- an extra Rh atom in amorphous La2Si2O7, charge +1, mean over cells' lowest sites: r2SCAN meta-GGA (remark: this method missed its lab check; a learned potential made the glass) minimum interatomic distance to Rh 2.05 angstrom